DFT results

Compound, Space group, Case, Functional, Result
cubic SnPdMg, F-43m, -, r2SCAN, Pd 4d electron count per atom (filled states) 9.5; occupied Pd 4d band center relative to the Fermi level -3.45 eV; Sn 5s electron count per atom (filled states) 1.6; occupied Sn 5s band center relative to the Fermi level -7.38 eV; Sn 5p electron count per atom (filled states) 3.2; occupied Sn 5p band center relative to the Fermi level -2.66 eV
rhombohedral FrICl6, R-3m, -, r2SCAN + spin-orbit coupling, energy separation of the spin-split valence bands 0.00 meV; k-linear spin-splitting coefficient of the valence band 0.00 eV Å; spin splitting ΔCB 0.00 meV; k-linear conduction-band spin-splitting coefficient 0.00 eV Å
CsB3O3F2(OH)2, P21/c, -, r2SCAN shifted to the HSE06 gap, direct absorption onset at α = 1 μm⁻¹ 8.64 eV; theoretical absorption onset relative to the band gap 0.66 eV; direct absorption onset at α = 10 μm⁻¹ 9.64 eV; absorption coefficient at 589 nm from direct transitions 0.00 per μm; ideal PCE at 0.5 μm absorber thickness (direct transitions only) 0.0 %
monoclinic MoTaC, C2/m, -, r2SCAN, incompressibility 272 GPa
tetragonal Ir5Ru4Nb4, I4/m, 193Ir Mössbauer parameters, r2SCAN, mean isomer shift δ with respect to metallic iridium 0.96 mm/s
orthorhombic SnNiDy, Pnma, -, r2SCAN, real dielectric function ε1(633 nm) 1.8; Im(ε) at 633 nm 15
hexagonal SnGaCa, P63/mmc, -, r2SCAN, unscreened plasma frequency 1.66 eV; rms band velocity at the Fermi level 5.27 ×10⁵ m/s; product of electrical resistivity ρ and carrier mean free path λ 98.4 ×10⁻¹⁶ Ω m²; minimum plasma frequency 1.56 eV; largest principal plasma frequency 1.84 eV; resistivity–mean free path product along the best axis 84.5 ×10⁻¹⁶ Ω m²
tetragonal TcCa4N5, I4, -, r2SCAN, Tc 4d electron count per atom (filled states) 4.6; centroid of the occupied Tc 4d PDOS (E_VBM = 0) -4.21 eV; N 2p electron count per atom (filled states) 4.4; centroid of the occupied N 2p PDOS (E_VBM = 0) -1.81 eV